Calculations on ordered Cs0.5Rb0.5SbSe2 [C2] with r2SCAN+rVV10 yield an average QTAIM charge of Cs of 0.79 e, an average QTAIM charge of Rb of 0.82 e, an average QTAIM charge of Sb of 0.93 e and an average QTAIM charge of Se of -0.87 e.
With r2SCAN+rVV10, we obtain for the sodium barium uranium sulfide Na2BaU2S7 [I4/mmm] an E_f of -1.69 eV per atom.
Calculations on CaNa2AsF [P4/mmm] with r2SCAN yield an ab-plane effective electron mass of 0.28 mₑ and an effective electron mass in the c direction of 0.42 mₑ.
With r2SCAN, we obtain for Y4Ni4Ga intermetallic [C2/m] a G of 22.5 GPa, an E of 62.3 GPa, a Poisson coefficient of 0.38, a density of 6.34 g/cm^3, a bulk modulus of elasticity of 88.5 GPa and a universal elastic anisotropy (AU) of 1.1.